Simulation summary

When ordered In$_{4}$PbAs$_{0.5}$P$_{1.5}$ [Pm, no. 6] is calculated with DFT (r2SCAN), the average DOS within approximately ±0.4 eV of the Fermi level is 0.288 states/eV per atom, the G$_{VRH}$ is 29.03 GPa, the isotropic Young's modulus in the Voigt–Reuss–Hill (VRH) scheme is 73.12 GPa, the Hill-averaged Poisson ratio is 0.260, the speed of sound (longitudinal, polycrystalline) is 3.553 km/s and the aggregate shear-wave velocity V$_{S}$ is 2.025 km/s.
When Mo$_{3}$Pt$_{12}$Al [P4/mmm, no. 123] (at the lattice parameters of Cr$_{3}$Pt$_{12}$Al) is calculated with hybrid DFT (HSE06), the average DOS within approximately ±0.4 eV of the Fermi level is 0.473 states/eV per atom, the spin polarisation near the Fermi level is 53.42 % and the highest spin magnetic moment among all atomic sites is 1.863 Bohr magnetons.
When TaMo$_{3}$S$_{7}$Se [Cm, no. 8] is calculated with HSE06+D3(BJ), the average DOS within approximately ±0.4 eV of the Fermi level is 0.191 states/eV per atom.
When V$_{5}$Au$_{7}$ [C2/m, no. 12] is calculated with PBEsol+SOC (remark: doubtful), the average DOS within approximately ±0.4 eV of the Fermi level is 1.159 states/eV per atom, the highest spin magnetic moment among all atomic sites is 1.671 Bohr magnetons and the maximum absolute local orbital moment is 0.040 Bohr magnetons.
When MnTaO4 [P2/c] is calculated with DFT (PBEsol), the average DOS within approximately ±0.4 eV of the Fermi level is 0.264 states/eV per atom, the spin polarisation near the Fermi level is 98.29 % and the highest spin magnetic moment among all atomic sites is 3.572 Bohr magnetons.
When La$_{2}$CoPt$_{3}$Ge$_{4}$ [P-4m2, no. 115] (AFM, alternating (001) planes) is calculated with DFT (r2SCAN), the average DOS within approximately ±0.4 eV of the Fermi level is 0.469 states/eV per atom and the highest spin magnetic moment among all atomic sites is 1.362 Bohr magnetons.
We ran vdW-DF2 on LaBi [Fm-3m] and found that its average DOS within approximately ±0.4 eV of the Fermi level is 0.167 states/eV per atom.
We ran DFT (r2SCAN) on Si$_{3}$GeSn$_{2}$ [P3m1, no. 156] ((0001)-plane biaxial strain: -3%, cell clamped out of plane) and found that its average DOS within approximately ±0.4 eV of the Fermi level is 0.161 states/eV per atom, its energy relative to the unstrained structure is 25.03 meV atom⁻¹ and its average of the two in-plane principal stresses (tension taken as positive) is -5.617 GPa.
We ran DFT (r2SCAN) on SnGe$_{5}$ [P2$_{1}$/m, no. 11] (+1% (001) biaxial strain) and found that its average DOS within approximately ±0.4 eV of the Fermi level is 0.051 states/eV per atom, its energy relative to the unstrained structure is 1.836 meV atom⁻¹ and its average of the two in-plane principal stresses (tension taken as positive) is 1.358 GPa.
We ran mBEEF on Ag$_{2}$PdAu$_{9}$ [C2/m, no. 12] and found that its average DOS within approximately ±0.4 eV of the Fermi level is 0.300 states/eV per atom.
We ran DFT (PBEsol) on Mn$_{5}$Te$_{4}$ [I4/m, no. 87] (AFM, alternating (001) planes) and found that its average DOS within approximately ±0.4 eV of the Fermi level is 0.983 states/eV per atom, its highest spin magnetic moment among all atomic sites is 2.323 Bohr magnetons and its energy relative to the FM-initialized state is 25.43 meV per Mn atom.
When C10H6Br2AgCl4N2 [P-1] (at 1 GPa) is calculated with MS1 (remark: doubtful: the average over energy may be far from the value at the Fermi level itself, and can even change the other way), the average DOS within approximately ±0.4 eV of the Fermi level is 0.113 states/eV per atom.
We ran mTASK on KAuBa$_{2}$Sb$_{2}$ [P-6m2, no. 187] and found that its average DOS within approximately ±0.4 eV of the Fermi level is 0.425 states/eV per atom.
When PtNiSi$_{2}$ [Pm, no. 6] (-1.6% (001) biaxial strain) is calculated with AM05, the average DOS within approximately ±0.4 eV of the Fermi level is 0.305 states/eV per atom.
We ran MS1 on CeNiAlSn$_{3}$ [Cmcm, no. 63] and found that its average DOS within approximately ±0.4 eV of the Fermi level is 1.013 states/eV per atom.
When La6InSe8 [Fm-3m] is calculated with DFT (PBEsol), the average DOS within approximately ±0.4 eV of the Fermi level is 0.421 states/eV per atom, the G$_{VRH}$ is 26.55 GPa, the isotropic Young's modulus in the Voigt–Reuss–Hill (VRH) scheme is 69.84 GPa, the stiffness matrix element C11 is 151.1 GPa, the stiffness matrix element C12 is 19.06 GPa and the stiffness matrix element C44 is 12.86 GPa.
We ran TASK on Y$_{6}$CuAuAl$_{4}$ [I4/mmm, no. 139] and found that its average DOS within approximately ±0.4 eV of the Fermi level is 0.436 states/eV per atom.
We ran hybrid DFT (HSE06) on NpSi [P2$_{1}$/m, no. 11] and found that its average DOS within approximately ±0.4 eV of the Fermi level is 0.675 states/eV per atom and its highest spin magnetic moment among all atomic sites is 3.458 Bohr magnetons.
When NbCo6Ti5 [Cmmm] (at 8 GPa) is calculated with DFT (r2SCAN) (remark: doubtful: the average over energy may be far from the value at the Fermi level itself, and can even change the other way), the average DOS within approximately ±0.4 eV of the Fermi level is 0.654 states/eV per atom.
We ran DFT (LDA) on CaCrCoC₂ [I4̄m2] (spins parallel) and found that its average DOS within approximately ±0.4 eV of the Fermi level is 0.694 states/eV per atom.
We ran DFT (r2SCAN) on CaPbHfNbO$_{6}$ [P4/nmm, no. 129] and found that its average DOS within approximately ±0.4 eV of the Fermi level is 0.362 states/eV per atom.
When MgY2Zn2Cd2 [P1] is calculated with HSE03, the average DOS within approximately ±0.4 eV of the Fermi level is 0.507 states/eV per atom.
We ran DFT (r2SCAN) on La$_{5}$Cd$_{2}$Sn [I4/mcm, no. 140] ((001)-plane biaxial strain: -3.6%, cell clamped out of plane) and found that its average DOS within approximately ±0.4 eV of the Fermi level is 1.145 states/eV per atom, its energy relative to the unstrained structure is 27.13 meV atom⁻¹ and its average of the two in-plane principal stresses (tension taken as positive) is -4.000 GPa.
When TaRe3Se6Te2 [P-6m2] is calculated with DFT (LDA), the average DOS within approximately ±0.4 eV of the Fermi level is 0.841 states/eV per atom and the highest spin magnetic moment among all atomic sites is 0.001 Bohr magnetons.